| Crystal | Theory | Product Ir-H distance for the bond that was broken [Å] | Ir-H Mayer BO (cleaved bond, product) | Length of the newly formed Ir–Si bond in the product [Å] | MBO of the newly formed Ir–Si bond in the product | Length of the newly formed Si–H bond in the product [Å] | MBO of the newly formed Si–H bond in the product |
|---|---|---|---|---|---|---|---|
| gas-phase insertion pathway from IrH(CO)4 + SiF2 to Ir(SiHF2)(CO)4 | ωB97X-D3(BJ) | 3.32 | 0.02 | 2.39 | 0.80 | 1.48 | 0.93 |